Crystal, Functional, VBO (PbZrO3 relative to PbS) [eV], CBO (PbZrO3 relative to PbS) [eV]
PbZrO3(001) [Pbam]/PbS(100) [Fm-3m] stack, r²SCAN+rVV10 with HSE06 band edges, -1.75, 1.34